Computed values

Task: estimate the DD-PBE0 result for H interstitial in 1:1:1 (In:Ga:Mg) amorphous In-Ga-Mg oxide (Fermi level at the conduction band edge, relative to ½H2) (remark: a learned potential made the glass; the activation energy is too high, to judge by measurements on In-Ga-Zn oxides).
Answer: σ(E_f,min + Em,LR) over samples, q = +1 0.10 eV

Task: estimate the HSE06 (relaxed in HSE06) result for H interstitial in an amorphous In-W mixed oxide (In:W = 5:1 by moles of metal) (Fermi level at the conduction band edge, relative to ½H2) (remark: a learned potential made the glass; the activation energy is too high, to judge by measurements on In-Ga-Zn oxides).
Answer: σ(E_f,min + Em,LR) over samples, q = +1 0.12 eV

Task: estimate the HSE06 result for H interstitial in an amorphous In-Si mixed oxide (In:Si = 5:1 by moles of metal) (Fermi level at the conduction band edge, relative to ½H2) (remark: a learned potential made the glass; the activation energy is too high, to judge by measurements on In-Ga-Zn oxides).
Answer: σ(E_f,min + Em,LR) over samples, q = +1 0.13 eV

Q: What does HSE06 give for V_O defect in amorphous In-Ga-Zn oxide, In/Ga/Zn = 4/1/1 (Fermi level at the conduction band edge, relative to ½O2) (remark: a learned potential made the glass; not checked against measurements)?
A: The σ(E_f,min + Em,LR) over samples, q = +2 is 0.28 eV.